We ran harmonic transition-state theory on optB88-vdW//rev-vdW-DF2 on CCH2CHCCCHCHC* → CCHCHCCCHCHC* + H* on Ir(100) (remark: the same calculation in rev-vdW-DF2 missed its lab check on barriers) and found that its log10 of the forward rate constant in s⁻¹ at 200 °C is 5.3, its log10 of the forward rate constant in s⁻¹ at 300 °C is 6.7, its log10 of the forward rate constant in s⁻¹ at 400 °C is 7.7 and its base-10 logarithm of the per-site reverse rate constant in s⁻¹ at 300 °C and unit coverages is 4.4.
When *HCHO → *CH2 + *O on CH2CHCH2*-precovered Rh(111), 3.0 CH2CHCH2* nm⁻² (periodic surface cell of 1.01 square nanometres) is calculated with harmonic transition-state theory on optB88-vdW//rev-vdW-DF2 (remark: the same calculation in rev-vdW-DF2 missed its lab check on clean surfaces' barriers), the log10 of the forward rate constant in s⁻¹ at 200 °C is 2.2, the log10 of the forward rate constant in s⁻¹ at 300 °C is 4.1, the log10 of the forward rate constant in s⁻¹ at 400 °C is 5.5 and the base-10 logarithm of the per-site reverse rate constant in s⁻¹ at 300 °C and unit coverages is 2.3.
We ran harmonic transition-state theory on optB88-vdW//rev-vdW-DF2 on HCOOH* dissociation into CHOH* + O* on the Mo(321) surface at an acac coverage of 1.8 nm⁻² (1.67 nm² cell, acac: acetylacetonate) (remark: the same calculation in rev-vdW-DF2 missed its lab check on clean surfaces' barriers; the layer has a lower arrangement that the search missed) and found that its log10 of the forward rate constant in s⁻¹ at 200 °C is 6.7, its log10 of the forward rate constant in s⁻¹ at 300 °C is 7.8, its log10 of the forward rate constant in s⁻¹ at 400 °C is 8.5 and its base-10 logarithm of the per-site reverse rate constant in s⁻¹ at 300 °C and unit coverages is -2.9.
When the reaction CH3CH2I* → CH2CH2I* + H* on Ru(0001) precovered with 1.9 chd per nm² (1.59 nm² cell, chd: 1,3-cyclohexadiene) is calculated with harmonic transition-state theory on RPBE//rev-vdW-DF2 (remark: only an estimate, as no saddle converged; may be too fast, as any rise to the separated fragments isn't counted; a reactant or product has no intact minimum; further bonds break past the saddle), the log10 of the forward rate constant in s⁻¹ at 200 °C is -0.1, the log10 of the forward rate constant in s⁻¹ at 300 °C is 2.0 and the log10 of the forward rate constant in s⁻¹ at 400 °C is 3.5.
When the SiI3N(CH3)2* → SiI2N(CH3)2* + I* step on ZrSi2(021) with Si termination and axes c < a < b is calculated with harmonic transition-state theory on RPBE//rev-vdW-DF2 (remark: the reactant is unbound in this method, so this means little), the log10 of the forward rate constant in s⁻¹ at 200 °C is 11.9, the log10 of the forward rate constant in s⁻¹ at 300 °C is 12.0 and the log10 of the forward rate constant in s⁻¹ at 400 °C is 12.0.
When the reaction SiH4* + F* → SiH3* + HF* on the Si/Ti-terminated Ti5Si3(0001) surface is calculated with harmonic transition-state theory on r²SCAN+rVV10//rev-vdW-DF2 (remark: the same calculation in rev-vdW-DF2 missed its lab check on barriers; run without spin, with rev-vdW-DF2's change with spin added; the program warned about an electronic state; a lower path, on which other bonds change too, may exist; a much lower path may exist), the log10(kf/s⁻¹) at 200 °C, per site at unit coverages is -20.2, the log10(kf/s⁻¹) at 300 °C, per site at unit coverages is -14.3, the log10(kf/s⁻¹) at 400 °C, per site at unit coverages is -10.1 and the base-10 logarithm of the per-site reverse rate constant in s⁻¹ at 300 °C and unit coverages is 7.0.
We ran harmonic transition-state theory on rev-vdW-DF2 on the SiH2I–I bond-breaking step SiH2I2* → SiH2I* + I* on Si-terminated t-MoSi2(112) with 4.0 N(CH3)2 nm⁻² preadsorbed (periodic surface cell of 1.24 square nanometres) (remark: this method missed its lab check on clean surfaces' barriers; the barrier may be too high, as the path starts above the reactants' lowest state; the surface itself rearranges; the layer rearranges into a higher form than its reference, and a lower one may exist; DFT didn't follow the whole path) and found that its log10 of the forward rate constant in s⁻¹ at 200 °C is -1.7, its log10 of the forward rate constant in s⁻¹ at 300 °C is 0.8, its log10 of the forward rate constant in s⁻¹ at 400 °C is 2.6, its base-10 logarithm of the per-site reverse rate constant in s⁻¹ at 300 °C and unit coverages is -5.4 and its base-10 logarithm of the reaction probability per incident gas molecule at 300 °C, if not blocked by the layer is -12.8.
When the reaction Co(CH2CHCH)(CO)3* → Co(CO)3* + CH2CHCH* on Co/Si-terminated CoSi2(110) is calculated with harmonic transition-state theory on RPBE//rev-vdW-DF2 (remark: further bonds break past the saddle), the log10 of the forward rate constant in s⁻¹ at 200 °C is 11.6, the log10 of the forward rate constant in s⁻¹ at 300 °C is 12.0, the log10 of the forward rate constant in s⁻¹ at 400 °C is 12.2 and the base-10 logarithm of the per-site reverse rate constant in s⁻¹ at 300 °C and unit coverages is -2.5.
When the reaction RuCp2* → Ru(Cp)* + (Cp)* on Al-terminated RuAl(100) precovered with 14.9 Al per nm² (periodic surface cell of 1.61 square nanometres) is calculated with harmonic transition-state theory on RPBE//rev-vdW-DF2 (remark: the layer is metastable; DFT didn't follow the whole path; may be too fast, as any rise to the separated fragments isn't counted; the reactant is unbound in this method, so this means little), the log10 of the forward rate constant in s⁻¹ at 200 °C is 12.0, the log10 of the forward rate constant in s⁻¹ at 300 °C is 12.2 and the log10 of the forward rate constant in s⁻¹ at 400 °C is 12.3.
When dissociation of adsorbed cyclo[C(CH3)N(CH3)SiHN(CH3)] into adsorbed cyclo[C(CH3)N(CH3)SiN(CH3)] and adsorbed H on the Ni/Si-terminated NiSi(010) slab (axis convention b < a < c) is calculated with harmonic transition-state theory on r²SCAN+rVV10//rev-vdW-DF2 (remark: the same calculation in rev-vdW-DF2 missed its lab check on barriers), the log10 of the forward rate constant in s⁻¹ at 200 °C is 3.9, the log10 of the forward rate constant in s⁻¹ at 300 °C is 5.6, the log10 of the forward rate constant in s⁻¹ at 400 °C is 6.7 and the base-10 logarithm of the per-site reverse rate constant in s⁻¹ at 300 °C and unit coverages is 6.1.
When Al(CH3)2* → Al(CH3)* + CH3* on Co(0001) is calculated with harmonic transition-state theory on RPBE//rev-vdW-DF2, the log10 of the forward rate constant in s⁻¹ at 200 °C is 11.1, the log10 of the forward rate constant in s⁻¹ at 300 °C is 11.3, the log10 of the forward rate constant in s⁻¹ at 400 °C is 11.5 and the base-10 logarithm of the per-site reverse rate constant in s⁻¹ at 300 °C and unit coverages is 8.2.
We ran harmonic transition-state theory on r²SCAN+rVV10//rev-vdW-DF2 on the reaction CH2CCHC(CH2)O* → CH2C(O)CHCCH* + H* on Al-terminated NiAl(100) (remark: the same calculation in rev-vdW-DF2 missed its lab check on barriers) and found that its log10 of the forward rate constant in s⁻¹ at 200 °C is 6.7, its log10 of the forward rate constant in s⁻¹ at 300 °C is 7.8, its log10 of the forward rate constant in s⁻¹ at 400 °C is 8.6 and its base-10 logarithm of the per-site reverse rate constant in s⁻¹ at 300 °C and unit coverages is 4.1.